Relaxed structures from a DFT study of an O vacancy near the interface of Hf0.5Zr0.5O2/SiO2 on Si(001)

They can include metastable forms and reference structures, such as a clean host or a free molecule. Learned potentials proposed many of the starting structures, and made any amorphous part.

A periodic cell (H4Hf17O129Si122Zr16, charge +2), relaxed in r2SCAN:
288
Lattice="10.8885 0 0 0 10.8885 0 1.0861 -0.355 38.0228" pbc="T T T"
O 2.864 2.722 0.185
O 8.356 8.143 0.249
Si 4.03 3.86 0.257
Si 9.557 9.233 0.252
Si 1.596 1.723 0.402
Si 1.911 7.107 0.351
Si 4.099 9.375 0.374
Si 7.528 1.799 0.526
Si 7.244 6.983 0.465
Si 9.21 3.584 0.573
Si 2.844 0.045 1.613
Si 5.691 2.788 1.647
Si 8.519 0.023 1.685
Si 2.988 5.483 1.665
Si 0.258 8.175 1.674
Si 5.645 8.198 1.712
Si 8.339 5.385 1.792
Si 0.106 2.765 1.855
Si 4.287 1.382 2.957
Si 1.567 4.166 3.044
Si 9.786 6.785 3.028
Si 1.557 9.571 3.045
Si 7.054 9.576 3.006
Si 6.94 4.114 3.143
Si 4.327 6.812 3.075
Si 9.786 1.3 3.186
Si 5.652 0.031 4.375
Si 2.939 2.746 4.373
Si 8.356 2.716 4.45
Si 2.935 8.195 4.405
Si 8.398 8.175 4.384
Si 0.257 -0.025 4.524
Si 0.227 5.478 4.463
Si 5.634 5.479 4.511
Si 1.613 1.394 5.796
Si 6.99 1.367 5.78
Si 4.26 4.09 5.792
Si 9.74 4.092 5.785
Si 1.581 6.847 5.785
Si 7.045 6.84 5.795
Si 9.739 9.504 5.8
Si 4.308 9.553 5.761
Si 8.367 0.003 7.135
Si 5.642 2.737 7.148
Si 2.961 0.026 7.17
Si 0.221 2.738 7.163
Si 2.921 5.473 7.153
Si 8.389 5.457 7.172
Si 0.211 8.163 7.177
Si 5.668 8.197 7.159
Si 4.319 1.388 8.531
Si 9.721 1.365 8.491
Si 1.569 4.124 8.51
Si 7.003 4.088 8.505
Si 4.301 6.815 8.503
Si 9.743 6.814 8.541
Si 1.578 9.536 8.503
Si 7.033 9.55 8.519
Si 5.696 0.033 9.894
Si 11.062 -0.018 9.855
Si 8.35 2.712 9.881
Si 2.959 2.788 9.867
Si 5.654 5.451 9.889
Si 11.099 5.453 9.909
Si 2.954 8.187 9.88
Si 8.372 8.18 9.906
Si 1.567 1.38 11.095
Si 9.687 4.092 11.215
Si 1.587 6.83 11.234
Si 6.993 6.82 11.246
Si 4.359 9.538 11.214
Si 7.028 1.364 11.309
Si 4.322 4.109 11.296
Si 9.71 9.541 11.288
Si 2.969 0.088 12.445
Si 11.065 2.659 12.474
Si 2.965 5.522 12.634
Si 8.342 5.46 12.622
Si 11.111 8.175 12.615
Si 8.331 -0.036 12.729
Si 5.682 2.735 12.698
Si 5.684 8.189 12.668
Si 1.531 4.053 13.736
Si 1.671 9.603 13.774
Si 4.285 1.314 13.965
Si 9.787 1.323 13.953
Si 9.738 6.817 13.963
Si 7.013 4.122 14.069
Si 4.248 6.931 14.069
Si 7.003 9.489 14.186
Si 2.625 2.532 15.11
Si 10.95 5.19 15.125
Si 0.559 0.181 15.216
Si 8.732 2.96 15.25
Si 3.277 8.781 15.275
Si 5.103 10.414 15.291
Si 5.839 5.774 15.365
Si 8.249 7.852 15.507
O 1.564 1.399 15.614
O 9.855 4.08 15.688
O 7.062 6.77 15.77
H 0.863 5.821 16.192
O 3.054 3.345 16.433
O 8.183 2.18 16.561
O 11.21 10.24 16.596
H 5.394 -0.038 16.684
O 2.486 8.647 16.719
O 5.077 5.449 16.753
O 8.92 8.116 16.97
Si 1.288 9.36 17.596
O 6.485 3.609 17.843
Si 2.582 3.39 17.995
O 10.023 5.922 17.967
Si 7.845 2.748 18.057
O 1.058 3.991 18.072
Si 5.306 4.674 18.16
Si 9.782 7.506 18.232
O 11.225 8.239 18.252
O 9.222 3.494 18.515
O 2.661 1.898 18.574
O 3.824 4.214 18.659
Si 10.499 4.518 18.667
O 1.982 10.268 18.724
O 7.383 1.568 19.021
O 5.938 5.599 19.315
Si 2.072 0.772 19.57
O 8.986 7.742 19.636
O 11.455 1.273 19.917
O 6.635 10.113 19.996
O 10.744 4.799 20.22
Si 7.509 0.578 20.291
O 9.112 0.294 20.406
Si 6.386 5.238 20.84
O 2.95 0.605 20.9
Si 10.366 1.047 21.071
O 7.839 4.589 21.074
Si 9.205 8.034 21.233
Hf 5.993 8.847 21.353
O 5.301 4.187 21.467
O 6.376 6.716 21.521
O 10.412 8.982 21.514
O 7.089 1.229 21.693
O 3.274 5.773 21.701
O 10.022 2.441 21.892
Zr 9.732 4.499 21.85
O 4.142 8.259 21.92
O 9.344 6.64 22.101
O 7.875 8.638 22.052
O 2.874 3.156 22.193
Si 3.908 4.382 22.236
O 1.549 7.688 22.183
O 10.984 0.295 22.369
Si 3.022 7.196 22.411
O 5.384 10.319 22.613
Hf 3.168 1.063 22.824
Zr 0.681 9.239 23.135
O 11.316 4.819 23.169
O 2.565 9.989 23.303
Zr 7.596 6.681 23.377
Hf 6.586 0.878 23.59
O 4.909 1.98 23.622
O 1.592 1.83 23.754
O 6.47 5.048 23.848
O 3.85 4.611 23.893
Hf 10.433 1.563 23.982
O 8.415 1.999 24.034
O 8.869 4.897 23.954
O 3.344 7.214 24.084
O 5.878 7.648 24.083
Hf 1.856 3.84 24.21
Zr 4.426 9.222 24.168
O 11.484 7.846 24.712
Zr 10.442 6.038 24.785
O 8.743 7.49 24.837
O 10.629 10.651 24.792
O 6.246 10.171 24.928
Hf 5.038 5.953 25.023
O 3.711 0.349 25.097
Zr 7.521 3.642 25.062
O 10.994 3.098 25.294
O 1.404 5.486 25.507
O 6.587 1.698 25.592
Zr 4.545 2.238 25.793
O 2.699 3.032 25.951
O 5.593 4.053 25.965
Hf 2.153 7.329 26.063
O 3.71 8.777 26.082
O 6.715 6.287 26.35
O 3.776 6.056 26.57
O 8.621 9.768 26.583
O 9.788 6.001 26.661
Zr 6.816 -0.244 26.817
Hf 8.302 7.604 26.838
Hf 10.524 10.456 26.836
O 1.456 0.803 26.924
O 1.263 9.134 26.922
O 7.999 3.758 26.97
Zr 3.019 10.487 26.958
O 9.932 1.488 27.108
Hf 0.92 2.741 27.198
O 4.711 0.886 27.403
O 6.524 8.786 27.619
Zr 6.491 4.936 27.933
O 1.876 6.871 28.101
O 9.955 7.935 28.098
O 7.286 1.141 28.247
O 10.391 3.932 28.268
O 2.24 3.758 28.402
Hf 8.876 2.516 28.457
O 4.897 3.641 28.467
Zr 3.342 5.475 28.561
O 8.018 6.184 28.603
Hf 9.95 5.872 28.811
O 5.206 6.394 28.923
O 2.771 9.697 28.938
O 10.601 10.348 28.933
Zr 11.708 8.527 29.039
Zr 5.605 1.886 29.259
O 0.897 1.876 29.448
O 7.281 3.474 29.473
Hf 5.787 8.315 29.456
O 5.41 10.449 29.697
O 3.73 1.494 29.977
O 11.056 6.945 30.199
Hf 2.347 2.952 30.291
O 9.234 1.881 30.359
O 2.901 5.089 30.468
O 7.397 8.185 30.455
Hf 3.615 10.344 30.574
Zr 10.875 0.496 30.668
O 9.527 4.674 30.808
O 4.428 8.455 30.971
O 0.918 9.376 30.965
O 5.828 2.522 31.329
Zr 7.901 3.257 31.478
O 1.967 0.879 31.7
O 1.038 3.691 31.74
Si 10.561 4.511 32.025
Si 7.71 8.437 32.015
O 3.482 3.374 32.194
O 7.069 4.966 32.175
Hf 11.158 7.872 32.185
O 2.408 7.205 32.319
O 9.174 7.91 32.329
O 7.442 9.993 32.348
O 9.875 0.126 32.403
Si 4.828 2.606 32.607
Zr 2.488 5.181 32.574
O 11.19 5.83 32.697
O 3.244 9.845 32.746
O 7.783 1.732 32.754
O 6.511 7.632 32.86
Si 8.385 0.261 33.002
O 4.281 1.131 33.028
Hf 4.063 7.957 33.026
Si 2.774 0.471 33.067
O 9.762 3.592 33.149
O 4.761 5.969 33.152
Si 6.415 5.985 33.208
O 5.447 3.33 33.941
O 11.318 8.701 33.992
O 1.97 0.729 34.417
O 2.271 5.351 34.542
O 8.205 0.04 34.628
O 7.322 5.895 34.577
Si 10.004 3.39 34.784
O 3.35 7.735 34.902
O 11.52 2.83 35.147
O 8.809 2.475 35.348
O 3.48 2.56 35.444
Si 5.107 2.809 35.446
O 9.713 4.844 35.416
O 9.536 7.369 35.397
Si 11.076 7.989 35.412
Si 1.969 1.923 35.509
Si 8.619 6.047 35.543
Si 2.198 6.697 35.455
Si 7.798 1.233 35.625
O 6.192 1.593 35.653
O 5.42 3.834 36.697
O 11.102 9.049 36.724
O 1.875 1.253 36.998
O 7.946 6.015 37.039
O 2.451 6.134 36.996
O 8.152 0.768 37.139
H 5.811 9.601 37.184
H 10.826 3.668 37.292
O 4.098 7.878 37.96

A periodic cell (H4Hf17O129Si122Zr16, charge +2), relaxed in r2SCAN:
288
Lattice="10.8885 0 0 0 10.8885 0 1.0861 -0.355 38.0228" pbc="T T T"
O 2.792 2.741 0.09
O 8.242 8.106 0.151
Si 3.949 3.885 0.261
Si 1.541 1.735 0.404
Si 1.783 7.208 0.417
Si 9.341 9.283 0.386
Si 4.021 9.4 0.4
Si 7.131 6.961 0.532
Si 7.435 1.846 0.588
Si 9.118 3.603 0.611
Si 2.766 0.07 1.614
Si 5.585 2.828 1.648
Si 2.867 5.509 1.62
Si 0.124 8.245 1.686
Si 5.546 8.209 1.727
Si 8.362 0.066 1.761
Si 10.927 2.769 1.834
Si 8.256 5.401 1.826
Si 4.202 1.409 2.976
Si 1.476 4.185 3.047
Si 4.215 6.822 3.077
Si 9.69 6.812 3.064
Si 1.474 9.613 3.064
Si 6.931 9.581 3.067
Si 9.716 1.326 3.205
Si 6.847 4.129 3.167
Si 5.548 0.058 4.396
Si 8.275 2.735 4.448
Si 2.855 2.778 4.366
Si 2.841 8.214 4.397
Si 8.31 8.198 4.404
Si 0.179 0.007 4.537
Si 0.154 5.505 4.459
Si 5.538 5.502 4.508
Si 1.54 1.428 5.808
Si 6.914 1.388 5.791
Si 4.177 4.11 5.802
Si 9.659 4.118 5.788
Si 1.502 6.871 5.796
Si 6.954 6.861 5.809
Si 9.66 9.53 5.816
Si 4.212 9.571 5.777
Si 8.293 0.03 7.132
Si 5.569 2.761 7.14
Si 2.847 5.501 7.146
Si 2.881 0.054 7.168
Si 11.034 2.77 7.154
Si 8.312 5.482 7.163
Si 5.588 8.225 7.155
Si 11.026 8.188 7.174
Si 4.253 1.41 8.532
Si 9.654 1.392 8.491
Si 6.933 4.11 8.506
Si 1.499 4.152 8.509
Si 4.229 6.838 8.506
Si 9.673 6.836 8.543
Si 1.504 9.56 8.508
Si 6.963 9.576 8.52
Si 10.996 0.01 9.841
Si 2.898 2.817 9.847
Si 5.634 0.058 9.882
Si 8.288 2.74 9.863
Si 5.591 5.477 9.872
Si 11.034 5.48 9.897
Si 2.889 8.213 9.867
Si 8.308 8.209 9.891
Si 1.508 1.409 11.082
Si 9.629 4.114 11.209
Si 6.935 6.844 11.236
Si 1.526 6.856 11.231
Si 4.299 9.562 11.209
Si 6.974 1.39 11.3
Si 4.264 4.135 11.284
Si 9.65 9.568 11.281
Si 2.915 0.115 12.41
Si 11.012 2.686 12.443
Si 2.914 5.548 12.613
Si 8.29 5.493 12.59
Si 5.633 8.212 12.646
Si 11.059 8.212 12.594
Si 8.28 -0.004 12.712
Si 5.629 2.762 12.671
Si 1.486 4.069 13.718
Si 1.624 9.64 13.763
Si 4.235 1.335 13.935
Si 9.746 1.353 13.943
Si 9.688 6.847 13.944
Si 6.971 4.148 14.045
Si 4.211 6.941 14.06
Si 6.958 9.514 14.172
Si 2.591 2.548 15.069
Si 10.901 5.217 15.079
Si 0.525 0.222 15.188
Si 8.697 3.003 15.199
Si 3.241 8.795 15.226
Si 5.814 5.795 15.327
Si 5.049 10.429 15.254
Si 8.203 7.879 15.476
O 1.529 1.435 15.633
O 9.809 4.121 15.697
O 7.02 6.8 15.781
H 0.812 5.85 16.153
O 3.061 3.367 16.395
O 8.156 2.225 16.534
O 11.175 10.283 16.591
H 5.315 -0.02 16.654
O 5.091 5.438 16.745
O 2.454 8.66 16.692
O 8.878 8.126 16.967
Si 1.262 9.382 17.543
Si 2.593 3.409 17.941
O 6.479 3.598 17.939
Si 7.858 2.756 18.028
O 10.014 5.941 17.985
O 1.065 3.999 18.055
Si 5.3 4.684 18.145
Si 9.767 7.531 18.195
O 11.2 8.276 18.245
O 2.681 1.918 18.541
O 9.229 3.499 18.529
Si 10.506 4.525 18.619
O 3.817 4.229 18.655
O 1.966 10.27 18.703
O 7.461 1.541 18.994
O 5.92 5.62 19.323
Si 2.081 0.784 19.499
O 8.999 7.751 19.645
O 0.588 1.306 19.894
O 6.686 10.105 19.995
O 10.768 4.789 20.194
Si 7.556 0.577 20.263
O 9.149 0.27 20.454
O 2.961 0.618 20.85
Si 6.402 5.228 20.816
Si 10.416 1.047 21.053
O 7.863 4.605 21.091
Si 9.233 8.023 21.227
Hf 6.036 8.819 21.307
O 5.342 4.165 21.474
O 6.386 6.692 21.542
O 10.421 8.98 21.564
O 7.112 1.242 21.664
O 3.316 5.771 21.718
Zr 9.771 4.498 21.798
O 10.064 2.429 21.906
O 4.192 8.255 21.98
O 9.39 6.631 22.112
O 7.892 8.605 22.057
O 2.894 3.166 22.19
Si 3.949 4.373 22.228
O 1.592 7.685 22.201
O 11.082 0.305 22.344
Si 3.061 7.187 22.43
O 5.455 10.284 22.596
Hf 3.18 1.056 22.746
Zr 0.728 9.246 23.129
O 11.352 4.817 23.165
O 2.624 9.999 23.302
Zr 7.626 6.644 23.353
Hf 6.629 0.865 23.539
O 4.928 1.936 23.591
O 1.65 1.828 23.763
Hf 10.484 1.568 23.941
O 3.902 4.584 23.898
O 6.508 5.012 23.878
O 8.462 1.98 24.033
O 8.908 4.883 23.97
O 3.376 7.193 24.109
O 5.919 7.606 24.122
Hf 1.897 3.838 24.187
Zr 4.483 9.203 24.15
O 11.523 7.854 24.726
Zr 10.487 6.036 24.755
O 8.776 7.468 24.83
O 10.682 10.656 24.778
O 6.311 10.154 24.909
Hf 5.083 5.929 25.035
O 3.772 0.316 25.136
Zr 7.58 3.622 25.063
O 11.037 3.089 25.284
O 1.44 5.482 25.504
O 6.624 1.686 25.564
Zr 4.581 2.218 25.733
O 2.745 3.033 25.948
O 5.642 4.031 26.012
Hf 2.187 7.328 26.058
O 3.755 8.76 26.092
O 6.76 6.284 26.385
O 3.81 6.043 26.586
O 8.704 9.748 26.579
O 9.839 6.005 26.661
Zr 6.907 -0.235 26.767
Hf 8.37 7.58 26.817
Hf 10.603 10.46 26.809
O 1.523 0.798 26.926
O 1.319 9.128 26.946
O 8.054 3.743 26.984
Zr 3.096 10.481 26.959
O 9.996 1.479 27.108
Hf 0.979 2.739 27.162
O 4.77 0.919 27.406
O 6.599 8.804 27.616
Zr 6.552 4.926 27.944
O 1.906 6.861 28.121
O 10.013 7.907 28.142
O 7.349 1.137 28.23
O 10.451 3.922 28.263
O 2.283 3.775 28.398
Hf 8.943 2.505 28.451
Zr 3.41 5.487 28.541
O 4.939 3.694 28.553
O 8.081 6.163 28.628
Hf 10.01 5.855 28.808
O 5.262 6.43 28.936
O 10.664 10.334 28.939
O 2.806 9.703 28.977
Zr 0.864 8.52 29.054
Zr 5.67 1.889 29.231
O 0.949 1.853 29.445
Hf 5.906 8.331 29.437
O 7.347 3.447 29.479
O 5.482 10.447 29.706
O 3.787 1.485 29.946
Hf 2.4 2.93 30.246
O 11.098 6.924 30.266
O 9.295 1.849 30.369
O 2.91 5.132 30.475
O 7.5 8.204 30.487
Hf 3.68 10.374 30.568
Zr 10.923 0.474 30.665
O 9.61 4.643 30.817
O 4.504 8.455 30.947
O 0.924 9.326 31.018
O 5.9 2.473 31.326
Zr 7.969 3.215 31.477
O 2.032 0.822 31.663
O 1.109 3.619 31.735
Si 10.64 4.446 32.03
O 3.554 3.349 32.123
O 7.136 4.94 32.142
Si 7.78 8.41 32.057
Hf 11.225 7.774 32.176
O 9.934 0.069 32.429
O 2.46 7.218 32.386
O 9.248 7.899 32.427
Zr 2.583 5.157 32.486
O 7.493 9.946 32.456
Si 4.882 2.574 32.588
O 11.322 5.743 32.715
O 7.842 1.699 32.761
O 6.555 7.573 32.846
O 3.278 9.815 32.78
Hf 4.19 7.975 32.895
Si 8.454 0.245 33.041
O 4.314 1.101 32.996
O 4.762 5.934 32.99
Si 2.803 0.457 33.065
O 9.8 3.587 33.158
Si 6.405 5.913 33.155
O 5.457 3.327 33.919
O 11.38 8.321 34.245
O 1.931 0.761 34.362
O 2.572 5.266 34.569
O 7.136 5.783 34.611
O 8.338 0.072 34.679
Si 10.005 3.463 34.815
O 3.723 7.707 34.929
O 11.534 2.909 35.136
O 9.656 4.974 35.339
O 3.483 2.531 35.37
O 8.796 2.559 35.354
Si 5.111 2.801 35.441
O 9.079 7.496 35.38
Si 10.392 8.373 35.447
Si 1.959 1.936 35.5
Si 2.896 6.493 35.475
O 6.221 1.599 35.604
Si 8.402 5.994 35.595
Si 7.833 1.274 35.658
O 5.368 3.851 36.666
O 10.794 9.18 36.748
O 2.276 6.379 36.927
O 1.839 1.246 36.956
O 7.823 5.938 37.092
O 8.167 0.805 37.152
H 5.731 9.608 37.194
H 10.659 3.659 37.286
O 4.011 7.904 37.929

A periodic cell (H4Hf17O129Si122Zr16, charge +1, net moment 1 μB), relaxed in r2SCAN:
288
Lattice="10.8885 0 0 0 10.8885 0 1.0861 -0.355 38.0228" pbc="T T T"
O 2.793 2.734 0.082
O 8.218 8.147 0.201
Si 3.932 3.9 0.254
Si 1.696 7.26 0.268
Si 1.536 1.735 0.394
Si 9.373 9.279 0.362
Si 3.994 9.403 0.37
Si 7.137 6.971 0.52
Si 7.425 1.859 0.592
Si 9.105 3.615 0.606
Si 2.799 5.55 1.52
Si 2.755 0.071 1.609
Si 5.571 2.845 1.647
Si 8.367 0.066 1.734
Si 0.125 8.25 1.694
Si 5.522 8.208 1.695
Si 10.915 2.772 1.819
Si 8.252 5.415 1.828
Si 4.189 1.418 2.965
Si 1.464 4.211 3.004
Si 4.163 6.828 3.021
Si 6.914 9.59 3.031
Si 9.687 6.824 3.061
Si 1.457 9.624 3.063
Si 9.694 1.336 3.191
Si 6.834 4.145 3.161
Si 2.836 2.798 4.338
Si 5.537 0.061 4.377
Si 8.26 2.747 4.439
Si 0.143 5.507 4.446
Si 2.827 8.223 4.381
Si 8.289 8.21 4.382
Si 0.16 0.022 4.527
Si 5.5 5.521 4.472
Si 1.523 1.446 5.789
Si 6.898 1.393 5.776
Si 4.16 4.122 5.782
Si 9.647 4.126 5.778
Si 1.488 6.878 5.781
Si 6.926 6.872 5.781
Si 9.641 9.539 5.799
Si 4.199 9.578 5.76
Si 8.277 0.038 7.121
Si 2.865 0.066 7.147
Si 5.552 2.77 7.122
Si 11.019 2.779 7.146
Si 2.832 5.509 7.134
Si 8.289 5.493 7.141
Si 5.572 8.234 7.143
Si 11.008 8.195 7.157
Si 4.237 1.418 8.517
Si 9.639 1.399 8.481
Si 6.918 4.118 8.49
Si 1.484 4.161 8.5
Si 4.214 6.846 8.495
Si 9.653 6.844 8.526
Si 1.489 9.569 8.491
Si 6.948 9.584 8.509
Si 10.981 0.017 9.831
Si 2.882 2.823 9.837
Si 5.617 0.066 9.871
Si 8.272 2.749 9.852
Si 5.576 5.484 9.861
Si 11.016 5.489 9.885
Si 2.873 8.222 9.854
Si 8.293 8.216 9.881
Si 1.493 1.415 11.074
Si 9.614 4.121 11.201
Si 6.921 6.849 11.228
Si 1.51 6.864 11.22
Si 4.284 9.569 11.201
Si 6.958 1.398 11.29
Si 4.249 4.141 11.274
Si 9.636 9.575 11.272
Si 2.899 0.121 12.403
Si 10.999 2.693 12.438
Si 8.275 5.498 12.584
Si 2.899 5.555 12.605
Si 5.619 8.217 12.639
Si 11.044 8.218 12.588
Si 8.266 0.003 12.704
Si 5.614 2.769 12.663
Si 1.474 4.075 13.716
Si 1.61 9.645 13.759
Si 4.221 1.341 13.928
Si 9.732 1.358 13.939
Si 9.675 6.851 13.939
Si 6.958 4.152 14.042
Si 4.199 6.944 14.057
Si 6.947 9.518 14.166
Si 2.58 2.553 15.068
Si 10.887 5.221 15.076
Si 0.512 0.226 15.185
Si 8.682 3.005 15.2
Si 3.229 8.801 15.22
Si 5.036 10.434 15.245
Si 5.803 5.798 15.328
Si 8.193 7.882 15.476
O 1.515 1.441 15.63
O 9.794 4.125 15.694
O 7.007 6.807 15.779
H 0.794 5.853 16.152
O 3.052 3.364 16.4
O 8.146 2.228 16.538
H 5.301 -0.015 16.647
O 11.166 10.291 16.592
O 2.445 8.668 16.688
O 5.091 5.436 16.75
O 8.87 8.123 16.969
Si 1.254 9.389 17.543
Si 2.586 3.408 17.947
Si 7.854 2.753 18.036
O 6.471 3.591 17.951
O 10.011 5.943 17.995
O 1.06 4.001 18.058
Si 5.297 4.684 18.153
Si 9.76 7.534 18.2
O 11.193 8.281 18.242
O 9.226 3.5 18.527
O 2.674 1.92 18.553
Si 10.502 4.526 18.629
O 3.812 4.23 18.657
O 1.962 10.274 18.704
O 7.464 1.537 19.004
O 5.919 5.618 19.33
Si 2.08 0.782 19.513
O 8.997 7.758 19.651
O 0.587 1.299 19.911
O 6.682 10.105 20.009
O 10.765 4.783 20.203
Si 7.555 0.575 20.279
O 9.148 0.266 20.464
Si 6.412 5.227 20.823
O 2.964 0.612 20.858
Si 10.414 1.041 21.071
O 7.871 4.594 21.084
Si 9.237 8.021 21.236
Hf 6.042 8.817 21.329
O 5.351 4.165 21.482
O 6.403 6.691 21.547
O 10.436 8.966 21.567
O 7.114 1.238 21.68
O 3.325 5.766 21.727
Zr 9.774 4.492 21.815
O 10.068 2.426 21.918
O 4.197 8.248 21.982
O 9.387 6.625 22.113
O 7.902 8.611 22.07
O 2.912 3.158 22.199
Si 3.961 4.37 22.242
O 1.599 7.675 22.215
O 11.07 0.293 22.36
Si 3.07 7.181 22.444
O 5.458 10.28 22.617
Hf 3.196 1.047 22.761
Zr 0.734 9.237 23.144
O 11.362 4.81 23.17
O 2.628 9.991 23.307
Zr 7.634 6.645 23.374
Hf 6.641 0.856 23.565
O 4.941 1.93 23.606
O 1.657 1.815 23.758
O 3.911 4.583 23.907
O 6.515 5.013 23.884
Hf 10.493 1.558 23.965
O 8.473 1.971 24.042
O 8.917 4.88 23.975
O 3.387 7.19 24.12
O 5.926 7.607 24.131
Hf 1.906 3.826 24.197
Zr 4.486 9.2 24.172
O 11.537 7.847 24.74
Zr 10.501 6.031 24.764
O 8.791 7.466 24.839
O 10.694 10.642 24.791
O 6.318 10.146 24.935
O 3.781 0.302 25.14
Zr 7.584 3.617 25.073
Hf 5.088 5.925 25.054
O 11.056 3.079 25.291
O 1.455 5.473 25.508
O 6.636 1.682 25.574
Zr 4.595 2.204 25.752
O 2.759 3.018 25.945
O 5.65 4.024 26.015
Hf 2.199 7.311 26.087
O 3.765 8.75 26.108
O 6.776 6.276 26.386
O 3.823 6.041 26.608
O 8.711 9.744 26.592
O 9.86 6.004 26.667
Hf 8.383 7.577 26.834
Hf 10.61 10.453 26.827
Zr 6.901 10.628 26.807
O 1.539 0.783 26.923
O 8.071 3.743 26.982
O 1.331 9.118 26.962
Zr 3.105 10.467 26.981
O 10.013 1.473 27.11
Hf 1.006 2.727 27.184
O 4.79 0.896 27.41
O 6.635 8.773 27.651
Zr 6.563 4.918 27.952
O 1.904 6.846 28.143
O 7.374 1.139 28.225
O 10.473 3.923 28.249
O 10.027 7.904 28.155
O 2.32 3.756 28.392
Hf 8.966 2.503 28.46
O 4.961 3.68 28.551
Zr 3.42 5.478 28.594
O 8.103 6.156 28.627
Hf 10.03 5.847 28.81
O 10.683 10.334 28.948
O 5.293 6.408 28.96
O 2.818 9.698 28.993
Zr 0.879 8.534 29.072
Zr 5.696 1.887 29.244
O 0.966 1.855 29.425
O 7.367 3.447 29.475
Hf 5.97 8.294 29.498
O 5.539 10.432 29.695
O 3.821 1.475 29.948
Hf 2.421 2.92 30.265
O 11.107 6.929 30.284
O 9.316 1.845 30.363
O 2.891 5.09 30.484
O 7.574 8.145 30.541
Hf 3.742 10.353 30.573
Zr 10.947 0.485 30.686
O 9.639 4.617 30.784
O 4.56 8.455 30.961
O 0.911 9.316 31.04
O 5.913 2.485 31.319
Zr 7.979 3.224 31.489
O 2.052 0.835 31.646
O 1.118 3.534 31.759
Si 10.661 4.387 32.003
O 3.577 3.337 32.137
O 7.142 4.944 32.147
Si 7.848 8.385 32.113
Hf 11.29 7.698 32.154
O 2.494 7.189 32.311
O 7.562 9.932 32.448
O 9.969 0.132 32.452
O 9.333 7.901 32.496
Si 4.908 2.566 32.593
Zr 2.61 5.121 32.59
O 7.836 1.69 32.732
O 11.334 5.696 32.651
O 3.286 9.817 32.713
O 6.609 7.567 32.893
Si 2.828 0.452 33.043
O 4.346 1.086 32.982
Hf 4.192 7.953 32.964
Si 8.476 0.253 33.057
O 9.785 3.57 33.134
O 4.795 5.933 33.063
Si 6.444 5.908 33.203
O 5.476 3.325 33.919
O 1.97 0.738 34.352
O 2.391 5.466 34.531
O 7.218 5.758 34.622
O 11.736 7.675 34.648
O 8.287 0.098 34.678
Si 10.004 3.448 34.799
O 3.483 7.857 34.825
O 11.527 2.868 35.103
O 3.47 2.565 35.343
O 8.777 2.566 35.339
O 9.714 4.953 35.33
Si 2.247 6.901 35.261
Si 5.103 2.818 35.444
O 9.173 7.484 35.401
Si 10.446 8.5 35.354
Si 1.963 1.926 35.482
O 6.192 1.6 35.61
Si 8.496 6.019 35.598
Si 7.807 1.291 35.661
O 5.377 3.85 36.67
O 2.044 6.626 36.842
O 10.895 9.134 36.789
O 1.851 1.242 36.94
O 7.885 5.919 37.089
O 8.143 0.832 37.156
H 5.718 9.645 37.187
H 10.646 3.671 37.281
O 3.977 7.939 37.879
